Simulation summary

When CoGaF₅ (cobalt gallium fluoride) (space group C2/c) is calculated with HSE06, the theoretical minimum direct band gap is 5.15 eV.

When BaZrGe2O7 (space group C2) is calculated with HSE06, the theoretical minimum direct band gap is 5.69 eV and the bandgap calculated with spin–orbit coupling (SOC) is 5.63 eV.

When Tl2ReCl6 (space group Fm-3m) is calculated with r2SCAN+rVV10, the theoretical minimum direct band gap is 1.96 eV and the bandgap calculated with spin–orbit coupling (SOC) is 1.52 eV.

When CsYNiCl₆ (cesium yttrium nickel chloride) (space group P312) is calculated with HSE06, the theoretical minimum direct band gap is 4.99 eV.